Computed values

Crystal  Space group  Theory  Remark  Result
L12 ZrPt3  -  r2SCAN + spin-orbit coupling  The undoped crystal's own electrons and holes change the coefficient by 10 μV/K or more up to 10²⁰ per cm³ at 300 K, up to 10²⁰ at 600 K and up to 10²⁰ at 900 K, and the second set's often at heavier doping and lower temperature too. Those values, of which some even have their sign reversed, hang on the overlap, and on giving electrons and holes the same relaxation time. HSE06 gives these bands no gap  intrinsic charge-carrier density (ni, 300 K) 5.4e+20 cm^-3; intrinsic charge-carrier density (ni, 600 K) 5.7e+20 cm^-3; intrinsic charge-carrier density (ni, 900 K) 6.1e+20 cm^-3
S2 Sn1 Sr1  Cm  HSE06 + spin-orbit coupling  -  intrinsic charge-carrier density (ni, 600 K) 6.8e+15 cm^-3; intrinsic charge-carrier density (ni, 900 K) 1.8e+17 cm^-3
Hf2 S1 Se3  P-3m1  HSE06 + spin-orbit coupling  -  intrinsic charge-carrier density (ni, 600 K) 2.6e+15 cm^-3; intrinsic charge-carrier density (ni, 900 K) 1.7e+17 cm^-3
Ag1 O1 P2 Y2  C2/m  HSE06 + spin-orbit coupling  -  intrinsic charge-carrier density (ni, 300 K) 1.8e+16 cm^-3; intrinsic charge-carrier density (ni, 600 K) 1.8e+18 cm^-3; intrinsic charge-carrier density (ni, 900 K) 1.1e+19 cm^-3
Ba1 Pt1  P6_3/mmc  r2SCAN + spin-orbit coupling  The undoped crystal's own electrons and holes change the coefficient by 10 μV/K or more up to 10²¹ per cm³ at 300 K, up to 10²¹ at 600 K and up to 10²¹ at 900 K, and the second set's often at heavier doping and lower temperature too. Those values, of which some even have their sign reversed, hang on the overlap, and on giving electrons and holes the same relaxation time. HSE06 gives these bands no gap  intrinsic charge-carrier density (ni, 300 K) 5.4e+20 cm^-3; intrinsic charge-carrier density (ni, 600 K) 6.1e+20 cm^-3; intrinsic charge-carrier density (ni, 900 K) 7.4e+20 cm^-3
Br7 S1 Ta3  Cm  r2SCAN + spin-orbit coupling  The undoped crystal's own electrons and holes change the coefficient by 10 μV/K or more up to 10¹⁸ per cm³ at 600 K and up to 10¹⁹ at 900 K, and the second set's often at heavier doping and lower temperature too. Those values, of which some even have their sign reversed, hang on the gap, and on giving electrons and holes the same relaxation time. r2SCAN usually makes a gap too narrow. HSE06 gives these bands a gap of 1.58 eV; The holes are so heavy that they may hop rather than move in bands, which the calculation assumes  intrinsic charge-carrier density (ni, 600 K) 8.2e+16 cm^-3; intrinsic charge-carrier density (ni, 900 K) 3.5e+18 cm^-3
stannite Cu2HgSnTe4  -  HSE06 + spin-orbit coupling  -  intrinsic charge-carrier density (ni, 300 K) 1.2e+17 cm^-3; intrinsic charge-carrier density (ni, 600 K) 2.4e+18 cm^-3; intrinsic charge-carrier density (ni, 900 K) 9e+18 cm^-3
Ag5 As1 F2 O4  Amm2  HSE06 + spin-orbit coupling  -  intrinsic charge-carrier density (ni, 600 K) 1.5e+15 cm^-3; intrinsic charge-carrier density (ni, 900 K) 1.1e+17 cm^-3
Cu1 Ir1 S4 Sn1  Imma  r2SCAN + spin-orbit coupling  The undoped crystal's own electrons and holes change the coefficient by 10 μV/K or more up to 10¹⁹ per cm³ at 900 K, and the second set's often at heavier doping and lower temperature too. Those values hang on the gap, and on giving electrons and holes the same relaxation time. r2SCAN usually makes a gap too narrow. HSE06 gives these bands a gap of 1.54 eV  intrinsic charge-carrier density (ni, 600 K) 9.8e+15 cm^-3; intrinsic charge-carrier density (ni, 900 K) 4.5e+17 cm^-3
In1 N1 O1 Zn1  Pmc2_1  HSE06 + spin-orbit coupling  -  intrinsic charge-carrier density (ni, 600 K) 9e+14 cm^-3; intrinsic charge-carrier density (ni, 900 K) 6.1e+16 cm^-3
Ge1 In1 S3  C2/m  HSE06 + spin-orbit coupling  -  intrinsic charge-carrier density (ni, 900 K) 2.5e+16 cm^-3
Na3As-type Na3P  -  HSE06 + spin-orbit coupling  -  intrinsic charge-carrier density (ni, 600 K) 1.1e+15 cm^-3; intrinsic charge-carrier density (ni, 900 K) 7.7e+16 cm^-3
L12 TaIr3  -  r2SCAN + spin-orbit coupling  The undoped crystal's own electrons and holes change the coefficient by 10 μV/K or more up to 10²¹ per cm³ at 300 K, up to 10²¹ at 600 K and up to 10²¹ at 900 K, and the second set's often at heavier doping and lower temperature too. Those values, of which some even have their sign reversed, hang on the overlap, and on giving electrons and holes the same relaxation time  intrinsic charge-carrier density (ni, 300 K) 5e+21 cm^-3; intrinsic charge-carrier density (ni, 600 K) 5.1e+21 cm^-3; intrinsic charge-carrier density (ni, 900 K) 5.2e+21 cm^-3
Ge1 In1 Se1  R-3m  r2SCAN + spin-orbit coupling  The undoped crystal's own electrons and holes change the coefficient by 10 μV/K or more up to 10¹⁸ per cm³ at 600 K and up to 10¹⁹ at 900 K, and the second set's often at heavier doping and lower temperature too. Those values hang on the gap, and on giving electrons and holes the same relaxation time. r2SCAN usually makes a gap too narrow. HSE06 gives these bands a gap of 0.72 eV  intrinsic charge-carrier density (ni, 300 K) 6e+14 cm^-3; intrinsic charge-carrier density (ni, 600 K) 1.1e+17 cm^-3; intrinsic charge-carrier density (ni, 900 K) 8.2e+17 cm^-3
Mg2ZnCrN4  I-42m  r2SCAN + spin-orbit coupling  The undoped crystal's own electrons and holes change the coefficient by 10 μV/K or more up to 10¹⁹ per cm³ at 900 K, and the second set's often at heavier doping and lower temperature too. Those values hang on the gap, and on giving electrons and holes the same relaxation time. r2SCAN usually makes a gap too narrow. HSE06 gives these bands a gap of 1.91 eV  intrinsic charge-carrier density (ni, 600 K) 1.1e+16 cm^-3; intrinsic charge-carrier density (ni, 900 K) 6.5e+17 cm^-3
MgSnAsP  Cc  r2SCAN + spin-orbit coupling  -  intrinsic charge-carrier density (ni, 900 K) 6.5e+15 cm^-3
Sb2TeSe2  R3m  HSE06 + spin-orbit coupling  -  intrinsic charge-carrier density (ni, 300 K) 8.4e+15 cm^-3; intrinsic charge-carrier density (ni, 600 K) 6.1e+17 cm^-3; intrinsic charge-carrier density (ni, 900 K) 4.3e+18 cm^-3
F4 Pb1 Pd1  I4/mcm  r2SCAN + spin-orbit coupling  The undoped crystal's own electrons and holes change the coefficient by 10 μV/K or more up to 10¹⁹ per cm³ at 900 K, and the second set's often at heavier doping and lower temperature too. Those values, of which some even have their sign reversed, hang on the gap, and on giving electrons and holes the same relaxation time. r2SCAN usually makes a gap too narrow. HSE06 gives these bands a gap of 2.87 eV; The holes are so heavy that they may hop rather than move in bands, which the calculation assumes  intrinsic charge-carrier density (ni, 900 K) 2.8e+17 cm^-3
Sc2Te3  Fddd  HSE06 + spin-orbit coupling  -  intrinsic charge-carrier density (ni, 300 K) 7.1e+16 cm^-3; intrinsic charge-carrier density (ni, 600 K) 2.6e+18 cm^-3; intrinsic charge-carrier density (ni, 900 K) 1.2e+19 cm^-3
Dy3AlC  Pm-3m  HSE06  -  intrinsic charge-carrier density (ni, 300 K) 9.2e+19 cm^-3; intrinsic charge-carrier density (ni, 600 K) 1.4e+20 cm^-3; intrinsic charge-carrier density (ni, 900 K) 2.3e+20 cm^-3
Au1 Na1 Se2  P2_1/c  HSE06 + spin-orbit coupling  -  intrinsic charge-carrier density (ni, 900 K) 2.7e+16 cm^-3
MgCd3Te4  I-42m  r2SCAN + spin-orbit coupling  -  intrinsic charge-carrier density (ni, 900 K) 3.1e+15 cm^-3
As1 Ru1 V1  F-43m  r2SCAN + spin-orbit coupling  The undoped crystal's own electrons and holes change the coefficient by 10 μV/K or more up to 10¹⁹ per cm³ at 600 K and up to 10²⁰ at 900 K, and the second set's often at heavier doping and lower temperature too. Those values, of which some even have their sign reversed, hang on the gap, and on giving electrons and holes the same relaxation time. r2SCAN usually makes a gap too narrow. HSE06 gives these bands a gap of 1.08 eV  intrinsic charge-carrier density (ni, 300 K) 1.4e+16 cm^-3; intrinsic charge-carrier density (ni, 600 K) 2.9e+18 cm^-3; intrinsic charge-carrier density (ni, 900 K) 2.6e+19 cm^-3
Se1 Te3 Zn4  P-43m  r2SCAN + spin-orbit coupling  -  intrinsic charge-carrier density (ni, 900 K) 5.8e+15 cm^-3